{"compound": "gaseous Si(iBu)Cl2", "system": "name: dichloro(isobutyl)silicon", "method": "ωB97M-V without VV10//ωB97X-D3(BJ)", "remark": "not checked against measurements", "mean static electronic polarizability [Å³]": 16.0}
{"compound": "clean tungsten (110) surface", "system": "MoCl5 adsorbed on a full inhibitor layer of aniline (bound by aniline → C6H6N* + ½ H2; 2.0 per nm²), 10 Pa gas pressure, 1.48 nm² cell", "method": "transition-state theory on rev-vdW-DF2//r2SCAN+rVV10", "remark": "not checked against measurements; with estimated vibrations", "log10 of the equilibrium fractional coverage by the intact molecule, ignoring reactions (400 °C)": 0.0}
{"compound": "CH3CCH adsorbate on the N/Ti-terminated TiN(100) facet", "method": "detailed balance with unit sticking on optB88-vdW//rev-vdW-DF2", "remark": "the same calculation in rev-vdW-DF2 missed its lab check on binding energies", "log10 of the desorption rate constant in s⁻¹ (200 °C)": 11.4, "log10 of the desorption rate constant in s⁻¹ (300 °C)": 12.4, "log10 of the desorption rate constant in s⁻¹ (400 °C)": 13.0}
{"compound": "gaseous MoCp(NH2)", "system": "name: amido(cyclopentadienyl)molybdenum", "method": "B2GP-PLYP-D3(BJ)//ωB97X-D3(BJ)", "remark": "not checked against measurements; spin-contaminated; an electronic state is unsure", "vertical electron affinity [eV]": 0.01, "adiabatic electron affinity [eV]": 0.12, "anion vertical detachment energy [eV]": 0.12}
{"compound": "atomistic model 2 of SiO2 on the basal planes of 4H-SiC", "system": "C atom (bonded to 3 Si at 1.79 to 1.80 Å; 0.0 Å from the defect's centre; 0.8 Å into the 4H-SiC from the interface at the C face (000-1) of 4H-SiC) at a C dangling bond (backed by three Si) (charge -1; 0.8 Å into the 4H-SiC from the interface at the C face (000-1) of 4H-SiC) in a stack", "method": "PBEsol ΔSCF on HSE06 geometries", "remark": "atoms' shifts narrowly missed their lab check; one small model of the interface", "core-level C 1s binding-energy shift (relative to the same atom without the defect) [eV]": -2.08, "initial-state part of the C 1s shift (relative to the same atom without the defect) [eV]": -1.63, "final-state (screening) part of the C 1s shift (relative to the same atom without the defect) [eV]": -0.45}
{"compound": "zinc-blende GeSi", "space_group": "F-43m", "system": "V on Ge's site, ordered model, charge -1, 2 unpaired electrons, no free-carrier scattering, 1e20 defects/cm³", "method": "r2SCAN + T-matrix and Boltzmann transport", "remark": "this method missed its lab check on dopants that give free carriers; leaves out scattering by the defect's spin or reorientation; the real, disordered material conducts heat much less well", "mean phonon-defect scattering rate from the force-constant change alone (0.5 THz) [ns⁻¹]": 0.030, "mean phonon-defect scattering rate from the force-constant change alone (1 THz) [ns⁻¹]": 0.52, "mean phonon-defect scattering rate from the force-constant change alone (1.5 THz) [ns⁻¹]": 3.1, "mean phonon-defect scattering rate from the force-constant change alone (2 THz) [ns⁻¹]": 15, "mean phonon-defect scattering rate from the force-constant change alone (3 THz) [ns⁻¹]": 120, "mean phonon-defect scattering rate from the force-constant change alone (4 THz) [ns⁻¹]": 59}
{"compound": "the gas-phase dissociative ionization e⁻ + Pt(CO)2(CNMe) → Pt(CO)(CNMe) + CO⁺ + 2 e⁻", "system": "CNMe: methyl isocyanide", "method": "PBE0-D3(BJ)//ωB97X-D3(BJ)", "remark": "not checked against measurements", "thermochemical threshold energy at 0 K [eV]": 14.96}
{"compound": "N2O* on Ni(111)", "method": "rev-vdW-DF2", "remark": "this method missed its lab check on binding energies", "harmonic free energy of adsorption at 10 Pa (200 °C) [eV]": 0.57, "harmonic free energy of adsorption at 10 Pa (300 °C) [eV]": 0.82, "harmonic free energy of adsorption at 10 Pa (400 °C) [eV]": 1.07}
{"compound": "clean Si(001)-2x1, one Sb in the nearest non-bonded like site of the top layer", "system": "reaction SiH2Cl2(g) → SiHCl2* + H* (dissociative adsorption) at the two atoms of one dimer (bare Si and bare Si), slab model with a 2.36 nm² lateral cell", "method": "transition-state theory on HSE06-D3(BJ)//r2SCAN+rVV10", "remark": "r2SCAN+rVV10 missed its lab check on barriers", "log10 of the rate constant of crossing the barrier in s⁻¹ (from the adsorbed state, 800 °C)": 11.2, "log10 of the rate constant of crossing the barrier in s⁻¹ (from the adsorbed state, 1000 °C)": 11.4}
{"compound": "face-centered cubic Cu(110) with randomly deposited, annealed O at an areal density of 8.3 atoms/nm²", "system": "mean of 2 realizations, slab cross-section 108 Å²", "method": "PBEsol + Boltzmann transport", "remark": "the same calculation in r2SCAN missed its lab check", "diffuseness 1 - p of electron scattering (share of drift momentum lost, 0 if specular)": 0.425, "added resistivity times thickness per surface of a thick film (averaged over current directions) [μΩ cm nm]": 5.57, "added resistivity times thickness per surface of a thick film (current along [1-10]) [μΩ cm nm]": 5.05, "added resistivity times thickness per surface of a thick film (current along [001]) [μΩ cm nm]": 6.09}
{"compound": "reaction NbCp(CO)4(g) + 2 SiH3N(CH3)2(g) → NbSi2(s) + 2 CH3NCH2(g) + 5/3 CH3CCH(g) + 4 CO(g) + 19/6 H2(g)", "method": "r2SCAN+rVV10//rev-vdW-DF2", "remark": "this method missed its lab check, putting depositions too far uphill", "electronic reaction energy [eV]": 7.62, "reaction free energy with each gas at 1 bar (200 °C) [eV]": 1.74, "reaction free energy with each gas at 1 bar (300 °C) [eV]": 0.65, "reaction free energy with each gas at 1 bar (400 °C) [eV]": -0.43}
{"compound": "amorphous ternary oxide containing gallium and zinc in a mole ratio of 1 to 2", "system": "Zn atom (neighbours O at 1.87, 1.93 and 1.94 Å; nearest metal Ga at 2.79 Å; 1.6 Å from the defect) at an O vacancy (charge +1; the missing O was bonded to 1 Ga and 2 Zn; nearest metals Zn at 1.6 Å, Ga at 1.8 Å, Zn at 2.4 Å, Ga at 3.2 Å and Zn at 3.4 Å)", "method": "LAK on r2SCAN geometries", "remark": "not checked against measurements; a learned potential made the glass; the isotropic part lacks core polarization; this form is never the stable one in HSE06", "isotropic ⁶⁷Zn hyperfine coupling [MHz]": 92.0, "principal ⁶⁷Zn hyperfine value (smallest in size) [MHz]": 79.0, "principal ⁶⁷Zn hyperfine value (middle in size) [MHz]": 83.0, "principal ⁶⁷Zn hyperfine value (largest in size) [MHz]": 113}
{"compound": "amorphous SiO2 with 4.1 OH per nm²", "system": "reaction O-H* + SiMe3(OMe) → O-SiMe3* + MeOH (SiMe3(OMe) = methoxytrimethylsilane), 1.45 nm² cell", "method": "rev-vdW-DF2//r2SCAN+rVV10", "remark": "not checked against measurements; one patch of a glass that a learned potential made; the slab has a lower form", "reaction energy (from the separated reactants to the adsorbed products) [eV]": -0.77, "reaction energy (from the separated reactants to the separated products) [eV]": -0.35, "desorption energy of the gaseous product [eV]": 0.42}
{"compound": "amorphous-phase Zr2Al2O7", "system": "reaction Al-O + H2O → Al-OH + H-O of one molecule with one Al-O bond, site-averaged over 3 representative bonds", "method": "rev-vdW-DF2 on r2SCAN+rVV10 geometries", "remark": "barely checked against measurements; a learned potential made the glass; probably about 0.2 eV too low, to judge by coupled cluster on molecules; the search is unsure in glasses with a metal; many such bonds gave no path; at some sites the attacked bond doesn't fully break; at some sites a higher saddle may lie on the way", "transition-state energy (relative to the free gas and the empty glass) [eV]": 1.49}
{"compound": "the gas-phase reaction ZnH(vinyl) → ZnH + vinyl", "method": "ωB97M-V//PBE0-D3(BJ)", "remark": "not checked against measurements", "bond dissociation enthalpy at 298 K [kJ/mol]": 339.6, "Gibbs energy of reaction at 298 K and 1 bar [kJ/mol]": 294, "Gibbs energy of reaction at 500 K and 1 bar [kJ/mol]": 263, "Gibbs energy of reaction at 700 K and 1 bar [kJ/mol]": 233}
{"compound": "gaseous ReO⁺", "system": "quintet, cation of: rhenium monoxide", "method": "PBE0-D3(BJ)//ωB97X-D3(BJ)", "remark": "a ground state's spin is unsure", "electronic energy of the triplet relative to the quintet [eV]": 0.21}